Computed values

[scalar-relativistic PBE0] free pair of neutral antimony and platinum atoms, lowest-lying state found, measured from the free-atom dissociation limit (remark: not checked against measurements; lacks spin-orbit coupling, which matters here): interatomic potential energy U(r) at r = 1.2 Å = 132.9 eV, interatomic potential energy U(r) at r = 1.3 Å = 84.80 eV, interatomic potential energy U(r) at r = 1.4 Å = 53.66 eV, interatomic potential energy U(r) at r = 1.5 Å = 32.81 eV, interatomic potential energy U(r) at r = 1.6 Å = 19.27 eV, interatomic potential energy U(r) at r = 1.8 Å = 4.860 eV
[scalar-relativistic LDA] free pair of neutral zinc and cadmium atoms, lowest-lying state found, measured from the free-atom dissociation limit (remark: not checked against measurements): interatomic potential energy U(r) at r = 0.8 Å = 402.5 eV, interatomic potential energy U(r) at r = 0.9 Å = 254.5 eV, interatomic potential energy U(r) at r = 1 Å = 162.8 eV, interatomic potential energy U(r) at r = 1.1 Å = 103.9 eV, interatomic potential energy U(r) at r = 1.2 Å = 65.99 eV, interatomic potential energy U(r) at r = 1.3 Å = 42.41 eV
[scalar-relativistic Hartree-Fock] an isolated pair of neutral Ge and Re atoms, lowest electronic state found, relative to the separate atoms (remark: not checked against measurements; lacks spin-orbit coupling, which matters here): interatomic potential energy U(r) at r = 1.6 Å = 14.11 eV, interatomic potential energy U(r) at r = 1.8 Å = 5.336 eV, interatomic potential energy U(r) at r = 2 Å = 1.376 eV, interatomic potential energy U(r) at r = 2.2 Å = -0.332 eV
[scalar-relativistic r2SCAN] an isolated pair of neutral As and Bi atoms, lowest electronic state found, relative to the separate atoms (remark: not checked against measurements): interatomic potential energy U(r) at r = 0.35 Å = 9426.4 eV, interatomic potential energy U(r) at r = 0.4 Å = 6519.2 eV, interatomic potential energy U(r) at r = 0.45 Å = 4607.9 eV, interatomic potential energy U(r) at r = 0.5 Å = 3287.7 eV, interatomic potential energy U(r) at r = 0.6 Å = 1764.5 eV, interatomic potential energy U(r) at r = 0.7 Å = 1023.9 eV
[scalar-relativistic Hartree-Fock] free pair of neutral chlorine and germanium atoms, lowest-lying state found, measured from the free-atom dissociation limit (remark: not checked against measurements): interatomic potential energy U(r) at r = 0.5 Å = 1075.0 eV, interatomic potential energy U(r) at r = 0.6 Å = 585.7 eV, interatomic potential energy U(r) at r = 0.7 Å = 336.9 eV, interatomic potential energy U(r) at r = 0.8 Å = 208.3 eV, interatomic potential energy U(r) at r = 0.9 Å = 135.6 eV, interatomic potential energy U(r) at r = 1 Å = 90.39 eV
[scalar-relativistic CCSD(T)] free pair of neutral calcium and vanadium atoms, lowest-lying state found, measured from the free-atom dissociation limit (remark: not checked against measurements): interatomic potential energy U(r) at r = 0.3 Å = 3640.9 eV, interatomic potential energy U(r) at r = 0.35 Å = 2466.5 eV, interatomic potential energy U(r) at r = 0.4 Å = 1719.2 eV, interatomic potential energy U(r) at r = 0.45 Å = 1238.7 eV, interatomic potential energy U(r) at r = 0.5 Å = 921.7 eV, interatomic potential energy U(r) at r = 0.6 Å = 539.9 eV
[scalar-relativistic ωB97M-V] free pair of neutral beryllium and potassium atoms, lowest-lying state found, measured from the free-atom dissociation limit (remark: not checked against measurements): interatomic potential energy U(r) at r = 1.3 Å = 10.77 eV, interatomic potential energy U(r) at r = 1.4 Å = 8.208 eV, interatomic potential energy U(r) at r = 1.5 Å = 6.479 eV, interatomic potential energy U(r) at r = 1.6 Å = 5.234 eV, interatomic potential energy U(r) at r = 1.8 Å = 3.478 eV, interatomic potential energy U(r) at r = 2 Å = 2.250 eV
[scalar-relativistic PBE0] isolated system of two neutral scandium atoms, lowest-lying state found, measured from the free-atom dissociation limit (remark: not checked against measurements): interatomic potential energy U(r) at r = 0.2 Å = 8479.9 eV, interatomic potential energy U(r) at r = 0.25 Å = 5373.5 eV, interatomic potential energy U(r) at r = 0.3 Å = 3530.3 eV, interatomic potential energy U(r) at r = 0.35 Å = 2408.6 eV, interatomic potential energy U(r) at r = 0.4 Å = 1686.6 eV, interatomic potential energy U(r) at r = 0.45 Å = 1216.1 eV
[scalar-relativistic MP2] free pair of neutral argon and chromium atoms, lowest-lying state found, measured from the free-atom dissociation limit (remark: not checked against measurements): interatomic potential energy U(r) at r = 0.5 Å = 878.6 eV, interatomic potential energy U(r) at r = 0.6 Å = 518.1 eV, interatomic potential energy U(r) at r = 0.7 Å = 307.6 eV, interatomic potential energy U(r) at r = 0.8 Å = 180.0 eV, interatomic potential energy U(r) at r = 0.9 Å = 112.1 eV, interatomic potential energy U(r) at r = 1 Å = 75.45 eV
[scalar-relativistic r2SCAN] free pair of neutral hydrogen and helium atoms, lowest-lying state found, measured from the free-atom dissociation limit (remark: not checked against measurements): interatomic potential energy U(r) at r = 2 Å = 0.082 eV, interatomic potential energy U(r) at r = 2.2 Å = 0.041 eV
[scalar-relativistic MP2] free pair of neutral silicon and sulfur atoms, lowest-lying state found, measured from the free-atom dissociation limit (remark: not checked against measurements): interatomic potential energy U(r) at r = 1.6 Å = -3.522 eV
[scalar-relativistic MP2] free pair of neutral gallium and lutetium atoms, lowest-lying state found, measured from the free-atom dissociation limit (remark: not checked against measurements): interatomic potential energy U(r) at r = 1.6 Å = 12.64 eV, interatomic potential energy U(r) at r = 2 Å = 1.805 eV, interatomic potential energy U(r) at r = 2.2 Å = -0.243 eV, interatomic potential energy U(r) at r = 2.4 Å = -1.044 eV